We ran DFT-LDA on a (001) slab of TlO4Br (Pnma) (3.8 Å film) and found that its specific surface energy is 0.25 J m-2.
We ran hybrid DFT (HSE06) on a (100) slab of NbScSi (I4/mmm) (3.8 Å film) (remark: doubtful) and found that its density of states within about 0.2 eV of the Fermi energy is 1.044 states/eV per atom.
We ran r2SCAN+SOC on the (100) surface of PdCu3 (I4/mmm) (5.5 Å film) (remark: doubtful: it includes the strain energy of another functional's geometry) and found that its specific surface energy is 1.73 J m-2.
When P substituting for Se (5-fold site) in CaY2Se4 (P2/m) (1 in 16) is calculated with rMS-RPBEl, the net magnetic moment of the simulation cell (spin only) is 1 Bohr magnetons and the largest local spin magnetic moment μ_spin is 0.273 Bohr magnetons.
We ran r2SCAN+rVV10 on Fe2Pt5Ni3 (P4/mmm) and found that its density of states within about 0.4 eV of the Fermi energy is 0.902 states/eV per atom, its degree of spin polarisation around EF is -61.16 % and its largest local spin magnetic moment μ_spin is 3.297 Bohr magnetons.
When a 2D sheet of CoCl3 (P-31m) (4 layers) is calculated with DFT-LDA, the conduction band minimum below the vacuum level is 5.75 eV.
We ran DFT (r2SCAN) on a (110) slab of Co2RhFe3 (P4/mmm) (6.0 Å film) and found that its magnetic moment per atom is 2.28 μ_B/atom.
We ran hybrid DFT (HSE06) on MgCa2Ba (P4/mmm) (remark: doubtful: it includes the strain energy of another functional's geometry) and found that its formation energy from the elements is 0.00 eV atom⁻¹.
We ran DFT (r2SCAN) on the (101) surface of La4YGa5 (P4/mmm) (3.6 Å film) and found that its density of states within about 0.2 eV of the Fermi energy is 1.250 states/eV per atom.
When GaIr6Ru (P4/mmm) is calculated with r2SCAN+SOC, the density of states within about 0.4 eV of the Fermi energy is 0.680 states/eV per atom.
We ran DFT (r2SCAN) on a Zr substitutional on Hf (site 4 of 4) in TiHf7C8 (C2/m) (1 in 14) and found that its substitution energy is 0.21 eV.
When a (100) slab of AuKO2 (Cmcm) (4.3 Å film) is calculated with DFT (PBEsol), the ionisation energy is 3.59 eV.